{"formula": "CrNb2Ru3", "sg": "R-3m, rhombohedral", "xc": "r²SCAN", "density of states within about 0.4 eV of the Fermi level [states/eV per atom]": 0.995}
{"formula": "RhPtNiAl3", "sg": "P4mm", "case": "Fe substituting for Al (14-fold site), 16.7% Fe", "xc": "WC", "density of states within about 0.4 eV of the Fermi level [states/eV per atom]": 0.542, "spin polarisation near the Fermi level [%]": -25.87, "net spin moment of the cell [μB]": 3.522, "largest spin moment on one atom [μB]": 2.816}
{"formula": "L12 TiPd3", "sg": "Pm-3m", "case": "Nb substituting for Ti, 1 in 8", "xc": "r²SCAN", "remark": "doubtful", "density of states within about 0.4 eV of the Fermi level [states/eV per atom]": 0.974}
{"formula": "Ni7W", "sg": "P-6m2, hexagonal", "xc": "r²SCAN-L", "remark": "doubtful: the average over energy may be far from the value at the Fermi level itself, and can even change the other way", "density of states within about 0.4 eV of the Fermi level [states/eV per atom]": 1.273}
{"formula": "Fe5Si3", "sg": "P63/mcm", "xc": "PBEsol+SOC", "density of states within about 0.4 eV of the Fermi level [states/eV per atom]": 0.940, "largest spin moment on one atom [μB]": 1.810, "largest orbital moment on one atom, in size [μB]": 0.044, "observed": "ordered moment = 1.05 μB (D8_8 (Mn5Si3 type), for Fe, 0 K, 4d site)"}
{"formula": "IrZnIn2", "sg": "P63/mmc", "case": "neutral In vacancy, 32-atom cell", "xc": "r²SCAN+SOC", "density of states within about 0.4 eV of the Fermi level [states/eV per atom]": 0.314}
{"formula": "fct CoPt", "case": "Sc-on-Co substitution (Sc_Co), site fraction 1/16", "xc": "HISS", "remark": "doubtful: the cells may be in different spin or electronic states, so their differences needn't come from the stated change", "density of states within about 0.4 eV of the Fermi level [states/eV per atom]": 0.297, "spin polarisation near the Fermi level [%]": -29.98, "net spin moment of the cell [μB]": 37.5}
{"formula": "La4Pt3Zn", "sg": "Pmm2, orthorhombic", "case": "neutral Pt monovacancy (V_Pt) (site 3 of 3), 32-atom simulation cell", "xc": "r²SCAN+SOC", "density of states within about 0.4 eV of the Fermi level [states/eV per atom]": 0.796}
{"formula": "CN3Nb2Ta2", "sg": "Cm, monoclinic", "case": "Bi-on-Nb substitution (Bi_Nb) (next to 2 C and 4 N), with 25% bismuth", "xc": "r²SCAN", "density of states within about 0.4 eV of the Fermi level [states/eV per atom]": 0.336}
{"formula": "Co2CrGa", "sg": "P4/mmm, tetragonal", "case": "neutral H interstitial defect (H_i), 32-atom simulation cell", "xc": "GGA-PBEsol", "density of states within about 0.4 eV of the Fermi level [states/eV per atom]": 0.837}
{"formula": "Ga13Mg3", "sg": "Amm2, orthorhombic", "xc": "r²SCAN+rVV10", "remark": "doubtful", "density of states within about 0.4 eV of the Fermi level [states/eV per atom]": 0.382}
{"formula": "ScZr5Ru4", "sg": "P4/mmm", "case": "Na substituting for Zr (site 3 of 3), 1 in 20", "xc": "GGA-PBEsol", "density of states within about 0.4 eV of the Fermi level [states/eV per atom]": 0.742}
{"formula": "CaPd2Zn2", "sg": "I4/mmm", "xc": "r²SCAN", "density of states within about 0.4 eV of the Fermi level [states/eV per atom]": 0.316}
{"formula": "Cr5V3", "sg": "Im-3m, cubic", "case": "neutral Cr monovacancy (v_Cr) (next to 2 Cr and 6 V), 32-atom simulation cell", "xc": "r²SCAN", "density of states within about 0.4 eV of the Fermi level [states/eV per atom]": 0.860}
{"formula": "Pt2Te3", "sg": "R-3c, rhombohedral", "case": "Sb-on-Pt substitution (Sb_Pt), site fraction 1/12", "xc": "rev-vdW-DF2", "density of states within about 0.4 eV of the Fermi level [states/eV per atom]": 0.521}
{"formula": "AgCu8In3", "sg": "Cm, monoclinic", "xc": "MS0", "density of states within about 0.4 eV of the Fermi level [states/eV per atom]": 0.365}